* polar orthorhombic (Pca21) HfO2 with La on 6.25% of the cation sites and compensating vacancies on 1.56% of the O sites, (111) film at +3% biaxial strain, one quasi-random Hf30La2O63 cell: PBEsol (remark: not checked against measurements) lattice parameter a 5.326 Å, lattice constant b 5.115 Å, lattice constant c 5.129 Å
* Pca2₁ Hf0.5Zr0.5O2 with Si on 6.25% and Ce on 6.25% of the cation sites, stress-free, Hf14Zr14Si2Ce2O64 SQS supercell, one configuration: LDA (remark: not checked against measurements) lattice parameter a 5.229 Å, lattice constant b 5.016 Å, lattice constant c 5.024 Å
* rock salt Al0.75Sc0.25N with Be on 8.33% of the cation sites and O on 8.33% of the anion sites, stress-free, one quasi-random Al32Sc12Be4N44O4 cell: r2SCAN (remark: not checked against measurements) lattice parameter a 4.172 Å
* layered hexagonal ZnO (layers constrained to be planar) doped with 8.33% Li on the cation sublattice and charge-compensated by 4.17% vacancies on the O sublattice, stress-free, Zn44Li4O46 SQS supercell, one configuration: PBEsol (remark: not checked against measurements) lattice parameter a 3.423 Å, lattice constant c 4.419 Å
* GaN, layered hexagonal, buckling suppressed by constraint, cation-site dopants Ca (8.33%) and Hf (8.33%), on a wurtzite-phase (0001) template at 0% epitaxial strain, single quasirandom Ga40Ca4Hf4N48 supercell: PBEsol (remark: not checked against measurements) lattice parameter a 3.266 Å, lattice constant c 4.999 Å
* zinc blende Al0.75Sc0.25N with C on 2.08% of the anion sites and O on 2.08% of the anion sites, stress-free, one quasi-random Al36Sc12CN46O cell: PBEsol (remark: not checked against measurements) lattice parameter a 4.497 Å
* Zn0.67Mg0.33O:Zr with compensating cation vacancies, layered hexagonal with the layers fixed flat, cation-site fractions 4.17% Zr and 4.17% vacant, stress-free, Zn28Mg16Zr2O48 SQS supercell, one configuration: r2SCAN (remark: not checked against measurements) lattice parameter a 3.457 Å, lattice constant c 4.387 Å
* GaN, layered hexagonal, buckling suppressed by constraint, cation-site dopants Li (2.08%) and Si (4.17%), stress-free, Ga45Si2LiN48 SQS supercell, one configuration: r2SCAN (remark: not checked against measurements) lattice parameter a 3.292 Å, lattice constant c 4.718 Å
* zinc-blende-type ZnS alloyed with Cd at a cation fraction of 33.3%, stress-free, Zn32Cd16S48 SQS supercell, one configuration: r2SCAN+rVV10 (remark: not checked against measurements) lattice parameter a 5.525 Å
* gallium-doped rocksalt Zn0.67Mg0.33O, dopant site fraction 8.33%, compensating cation-vacancy site fraction 4.17%, stress-free, Zn26Mg16Ga4O48 SQS supercell, one configuration: r2SCAN (remark: not checked against measurements) lattice parameter a 4.236 Å
* AlN, layered hexagonal, buckling suppressed by constraint, cation-site dopants Sr (8.33%) and Si (8.33%), stress-free, Al40Sr4Si4N48 SQS supercell, one configuration: r2SCAN+rVV10 (remark: not checked against measurements) lattice parameter a 3.362 Å, lattice constant c 4.252 Å
* polar orthorhombic (Pca21) HfO2 with La on 12.5% of the cation sites, Si on 6.25% of the cation sites and compensating vacancies on 3.12% of the O sites, stress-free, one quasi-random Hf26La4Si2O62 cell: PBEsol (remark: not checked against measurements) lattice parameter a 5.253 Å, lattice constant b 5.104 Å, lattice constant c 5.121 Å
* layered hexagonal (held flat) AlN with Mg on 12.5% of the cation sites and Zr on 12.5% of the cation sites, with the dopants filling whole columns along c, no applied stress or strain, modeled with an Al36Mg6Zr6N48 cell: PBEsol (remark: not checked against measurements) lattice parameter a 3.378 Å, lattice constant c 4.308 Å
* rutile-type TiO2 with 1 Y and 1 P substituted on the Ti sublattice per 16-formula-unit cell, lowest-energy config. found, stress = 0, SG P1, ideal rutile axes, a ≤ b: LDA (remark: not checked against measurements; the rutile cell can't hold a distortion that may lower it) lattice parameter a 4.590 Å, lattice parameter b 4.604 Å, lattice parameter c 2.943 Å, cell volume per formula unit 31.09 Å3, maximum angular distortion of the unit cell from 90° 0.6 °
* layered hexagonal (held flat) AlN with Ca on 8.33% of the cation sites and Hf on 8.33% of the cation sites, clamped to the wurtzite phase's (0001) plane at +1% biaxial strain, one quasi-random Al40Ca4Hf4N48 cell: PBEsol (remark: not checked against measurements) lattice parameter a 3.243 Å, lattice constant c 4.474 Å
* sphalerite-structure Al0.67Sc0.33N:(Mg,Si) with 8.33 at.% Mg and 8.33 at.% Si relative to all cations, stress-free, Al24Sc16Si4Mg4N48 SQS supercell, one configuration: PBEsol (remark: not checked against measurements) lattice parameter a 4.540 Å